First-principles data

Compound & Case & Functional & Remark & Result \\
\hline
InGaZnO4 (amorphous, quench rate = 270 K/ps) & O atom (bonded to 1 In and 2 Zn; to 1 In, 1 Ga and 2 Zn without the defect; 2.90 Å from the defect) at an O vacancy (charge 0; the missing O was bonded to 1 In, 1 Ga and 1 Zn; nearest metals Ga at 1.6 Å, In at 2.4 Å, Zn at 2.5 Å, Zn at 2.8 Å and In at 3.0 Å) & HSE06 on r2SCAN geometries & such values missed their lab check; a learned potential made the glass; it may ionize in a larger cell & ¹⁷O NMR quadrupolar coupling parameter C_Q 4.12 MHz \\
indium zinc oxide (amorphous, 5 In per 1 Zn) & O atom (bonded to 4 In; 3.24 Å from the defect) at an O vacancy holding one H (charge +1; as H on metal; the missing O was bonded to 3 In; nearest metals In at 2.1 Å, In at 2.3 Å, In at 2.5 Å, In at 3.1 Å and In at 3.2 Å) & r²SCAN & such values missed their lab check; a learned potential made the glass & ¹⁷O NMR quadrupolar coupling parameter C_Q 2.22 MHz; quadrupole asymmetry parameter η 0.43 \\